Calculated properties

| formula | case | theory | remark | result |
|---|---|---|---|---|
| gaseous Fe(tmeda)(C6H14N3)2 (C6H14N3 has SMILES CC[N-]N=NC(C)(C)C) | from the crystal with space group Pna21, 4 formula units per primitive cell, an ordered model of a disordered crystal | rev-vdW-DF2 | - | total dipole moment μ_tot 5.40 D; mean Fe–N bond distance 2.182 Å |
| gaseous Ta(N(CH3)2)(CH3O)4 | - | ωB97X-D3(BJ) | - | μ_tot 0.07 D |
| gaseous Pd(C11H21N2)(allyl) (C11H21N2 has SMILES CC(=CC(C)=NC(C)C)[N-]C(C)C) | from the crystal with space group P21/c, 4 formula units per primitive cell | rev-vdW-DF2 | - | total dipole moment μ_tot 0.69 D; mean Pd–N bond distance 2.087 Å; mean Pd–C bond distance 2.159 Å |
| gaseous Ni(CH2CHCH2)(CH3C(O)O) | - | ωB97X-D3(BJ) | - | μ_tot 1.01 D |
| gaseous Hf(OH)3Cl | - | ωB97X-D3(BJ) | - | μ_tot 3.66 D |
| gaseous RhH(CH2CHCH2)(SiCl3)(CO) | - | ωB97X-D3(BJ) | - | μ_tot 4.47 D |
| gaseous Nb(N(CH3)2)4(CH3O) | - | ωB97X-D3(BJ) | - | μ_tot 1.53 D |
| gaseous Co(EtCp)Cl | - | ωB97X-D3(BJ) | - | μ_tot 3.80 D |
| gaseous Ni(N(CH3)2)Cl | - | ωB97X-D3(BJ) | - | μ_tot 5.41 D |
| gaseous Hf(N(CH3)2)2(CH3O)Cp | - | ωB97X-D3(BJ) | - | μ_tot 0.80 D |
| gaseous Ag3(C5HF6N2)3 (C5HF6N2 has SMILES FC(F)(F)c1cc(C(F)(F)F)[n-]n1) | from the crystal with space group P-1, 2 formula units per primitive cell, an ordered model of a disordered crystal | rev-vdW-DF2 | - | total dipole moment μ_tot 0.07 D; mean Ag–N bond distance 2.065 Å |
| gaseous Pt(OH)(hfac) | name: (hexafluoroacetylacetonato)(hydroxo)platinum | ωB97M-V without VV10//ωB97X-D3(BJ) | - | μ_tot 1.75 D |
| gaseous Pb(C4H10NS)2 (C4H10NS has SMILES CN(C)CC[S-]) | from the crystal with space group P212121, 4 formula units per primitive cell, an ordered model of a disordered crystal | rev-vdW-DF2 | - | total dipole moment μ_tot 2.37 D; lowest vibrational frequency in the harmonic approximation 40 cm⁻¹; mean Pb–S bond distance 2.641 Å |
| gaseous Ni(SiHCl2)(dmap) | dmap: 1-dimethylamino-2-propoxide | ωB97X-D3(BJ) | a ground state's spin is unsure | μ_tot 5.34 D |
| gaseous MoH2(EtCp)2 | - | ωB97X-D3(BJ) | - | μ_tot 0.99 D |
| gaseous TaH3Cl2 | - | ωB97X-D3(BJ) | - | μ_tot 1.25 D |
| gaseous Ni2(C8H20O4Sb)4 | from the P-1 crystal, 1 f.u. per primitive cell | rev-vdW-DF2 | - | total dipole moment μ_tot 0.00 D; mean Ni–O bond distance 2.083 Å |
| gaseous ScCp2Br | - | ωB97X-D3(BJ) | - | μ_tot 4.01 D |
| gaseous SiHCl2SiBr3 | - | ωB97X-D3(BJ) | - | μ_tot 0.79 D |
| gaseous Hf(Si(CH3)(OSiH3)2)(MeCp)2(CH3) | - | ωB97X-D3(BJ) | - | μ_tot 4.48 D |